Calculated properties

At the DFT (r2SCAN) level, La(HSO4)3 [P63, #173] shows an electrons per atom (filled shells, S 3p) of 1.3, a band centre from the valence band top (filled shells, S 3p) of -6.29 eV, an electrons per atom (filled shells, O 2p) of 4.8 and a band centre from the valence band top (filled shells, O 2p) of -3.04 eV.
According to DFT (r2SCAN), MgAl7 [Fm-3m, #225] has an electrons per atom (filled shells, Al 3p) of 2.2 and a band centre from the Fermi level (filled shells, Al 3p) of -4.22 eV.
At the DFT (r2SCAN) level, Gd6Co2Ga [Immm, #71] shows an electrons per atom (filled shells, Gd 5d) of 2.2, a band centre from the Fermi level (filled shells, Gd 5d) of -1.53 eV, an electrons per atom (filled shells, Gd 4f) of 7.0, a band centre from the Fermi level (filled shells, Gd 4f) of -5.35 eV, an electrons per atom (filled shells, Co 3d) of 7.8 and a band centre from the Fermi level (filled shells, Co 3d) of -2.02 eV.
According to DFT (r2SCAN), SrRhGa2 [R-3m, #166] has an electrons per atom (filled shells, Rh 4d) of 8.5, a band centre from the Fermi level (filled shells, Rh 4d) of -2.53 eV, an electrons per atom (filled shells, Ga 4s) of 1.2, a band centre from the Fermi level (filled shells, Ga 4s) of -6.72 eV, an electrons per atom (filled shells, Ga 4p) of 2.3 and a band centre from the Fermi level (filled shells, Ga 4p) of -2.91 eV.
At the DFT (r2SCAN) level, GdIrCu [Imma, #74] shows an electrons per atom (filled shells, Gd 5d) of 2.3, a band centre from the Fermi level (filled shells, Gd 5d) of -2.92 eV, an electrons per atom (filled shells, Gd 4f) of 7.1, a band centre from the Fermi level (filled shells, Gd 4f) of -5.11 eV, an electrons per atom (filled shells, Ir 5d) of 8.1 and a band centre from the Fermi level (filled shells, Ir 5d) of -2.71 eV.
At the r2SCAN+U level, TlNiAlF6 [P312, #149] shows an electrons per atom (filled shells, Al 3p) of 0.5, a band centre from the valence band top (filled shells, Al 3p) of -4.46 eV, an electrons per atom (filled shells, F 2p) of 5.7 and a band centre from the valence band top (filled shells, F 2p) of -3.37 eV.
At the r2SCAN+rVV10 level, Ba2Sb3 [Immm, #71] shows an electrons per atom (filled shells, Ba 5p) of 6.0, a band centre from the Fermi level (filled shells, Ba 5p) of -13.74 eV, an electrons per atom (filled shells, Sb 5s) of 1.8, a band centre from the Fermi level (filled shells, Sb 5s) of -8.88 eV, an electrons per atom (filled shells, Sb 5p) of 4.0 and a band centre from the Fermi level (filled shells, Sb 5p) of -2.17 eV.
According to DFT (r2SCAN), MoPt2Cu [Pmmm] has an electrons per atom (filled shells, Mo 4d) of 5.2, a band centre from the Fermi level (filled shells, Mo 4d) of -3.14 eV, an electrons per atom (filled shells, Pt 5d) of 8.9, a band centre from the Fermi level (filled shells, Pt 5d) of -4.19 eV, an electrons per atom (filled shells, Cu 3d) of 9.7 and a band centre from the Fermi level (filled shells, Cu 3d) of -2.83 eV.